DFT results

Calculations on the reaction of CH<sub>3</sub>C(O)OOH with SiH(SiH<sub>3</sub>)<sub>3</sub> in water to give CH<sub>3</sub>COOH and Si(OH)(SiH<sub>3</sub>)<sub>3</sub> (undissociated molecules at 1 mol/L in pure water, no explicit solvent) with ωB97M-V/C-PCM//B3LYP-D4 (remark: checked against only a few measurements) yield a Gibbs energy of reaction at 25 °C of -390.6 kJ/mol.